r2SCAN meta-GGA run on ZrN (zirconium(III) nitride) in Fm-3m, S at a vacancy trap on the N sublattice, S next to 6 Zr, including the vacancy's formation, S taken from H2S with release of H2, removed N referred to the pure element (remark: not checked against measurements) finished: dissolution energy neglecting zero-point vibrations = 2.81 eV, heat of solution with zero-point correction = 2.75 eV
r2SCAN meta-GGA run on Ru atom dissolved interstitially in amorphous Y₂O₃, charge 0, mean over cells' lowest sites (remark: not checked against measurements; a learned potential made the glass; the glass settled further in some cells) finished: solution energy relative to bulk Ru = 3.15 eV, E_sol (ref. free Ru atom) = -3.13 eV
optB86b-vdW on r2SCAN geometries run on ZrB₂ (zirconium boride) in P6/mmm, Mg(Zr), rich limits set by the pure elements or spontaneous vacancies, ignoring other compounds (remark: not checked against measurements; may not be converged with the cell's size) finished: defect formation energy of dissolved Mg, Zr-rich chemical potentials, bulk Mg reference = 2.79 eV, defect formation energy of dissolved Mg, B-rich chemical potentials, bulk Mg reference = -0.37 eV
PBEsol on r2SCAN geometries run on an extra Ge atom in porous organosilicate glass (SiCOH) with two methyl groups to three Si, charge 0, mean over cells' lowest sites (remark: not checked against measurements; the glass is a bond-switching model) finished: solution energy relative to bulk Ge = 1.76 eV, E_sol (ref. free Ge atom) = -2.39 eV
RPBE on r2SCAN geometries run on NbAl3 in I4/mmm, Ir on Nb's site, rich limits set by the pure elements or spontaneous vacancies, ignoring other compounds (remark: not checked against measurements) finished: defect formation energy of dissolved Ir, Nb-rich chemical potentials, bulk Ir reference = 0.45 eV, defect formation energy of dissolved Ir, Al-rich chemical potentials, bulk Ir reference = -1.22 eV
r2SCAN meta-GGA run on HfC (hafnium(IV) carbide) in Fm-3m, Fᵢ, most stable site, F takes a site of C and pushes that atom out, F next to 6 Hf and 1 C, host C displaced off the lattice sites, F taken from F2 gas (remark: not checked against measurements) finished: dissolution energy neglecting zero-point vibrations = 0.14 eV, heat of solution with zero-point correction = 0.16 eV
PBEsol on r2SCAN geometries run on ScAl in Pm-3m, Zr(Al), rich limits set by the pure elements or spontaneous vacancies, ignoring other compounds (remark: not checked against measurements) finished: defect formation energy of dissolved Zr, Sc-rich chemical potentials, bulk Zr reference = -0.21 eV, defect formation energy of dissolved Zr, Al-rich chemical potentials, bulk Zr reference = 0.72 eV
r2SCAN+rVV10 on r2SCAN geometries run on Ir atom dissolved interstitially in amorphous Nb₂O₅, charge -1, Fermi level at mid-gap, mean over cells' lowest sites (remark: not checked against measurements; a learned potential made the glass; the glass settled further in some cells) finished: solution energy relative to bulk Ir = 3.66 eV, E_sol (ref. free Ir atom) = -3.91 eV
r2SCAN on r2SCAN+rVV10 geometries run on Na₂Si₂O₅ glass, one H2O molecule, at one cell's lowest site, centred 1.42 Å from the nearest atom of the undisturbed glass, closest contact H to O 1.56 Å (remark: not checked against measurements; a learned potential made the glass; bonds of the glass change; for the intact gas, which may also react with the glass) finished: solution energy (relative to the free gas, negative if bound) = -1.21 eV
PBEsol on r2SCAN geometries run on V atom dissolved interstitially in amorphous Si₃N₄, charge +4, Fermi level at mid-gap, mean over cells' lowest sites (remark: not checked against measurements; a learned potential made the glass; charge or spin leaves the guest in some cells; the guest binds to a flaw of the glass in some cells; this method may prefer other sites) finished: solution energy relative to bulk V = 4.54 eV, E_sol (ref. free V atom) = -1.43 eV
optB86b-vdW on r2SCAN geometries run on TaC (tantalum(IV) carbide) in Fm-3m, Inᵢ (remark: not checked against measurements; it pushes an atom of C off its site) finished: solution energy of In relative to bulk In = 12.56 eV
PBEsol on r2SCAN geometries run on Al (aluminium) in Fm-3m, Ru(Al) (remark: not checked against measurements) finished: solution energy of Ru relative to bulk Ru = -1.49 eV
r2SCAN+rVV10 on r2SCAN geometries run on interstitial W in a-SiCN:H with 21 at.% H, charge +2, Fermi level at mid-gap, mean over cells' lowest sites (remark: not checked against measurements; the glass is a bond-switching model; the guest binds to a flaw of the glass in some cells; the glass settled further in some cells) finished: solution energy relative to bulk W = 3.08 eV, E_sol (ref. free W atom) = -5.27 eV
optB86b-vdW on r2SCAN geometries run on W₂N (ditungsten nitride) in I4₁/amd, Co(W) (remark: not checked against measurements; the host's order may not be its lowest) finished: dissolution energy of Co with elemental bulk Co and W as reference states = 0.06 eV
RPBE on r2SCAN geometries run on Ti₂AlC in P6₃/mmc, Ni(Ti) (remark: not checked against measurements) finished: dissolution energy of Ni with elemental bulk Ni and Ti as reference states = 2.39 eV
PBEsol on r2SCAN geometries run on an extra Be atom in amorphous NbN, relaxed from the largest voids, mean over sites (remark: not checked against measurements; a learned potential made the glass; the glass settled further at some sites) finished: solution energy relative to bulk Be = -0.40 eV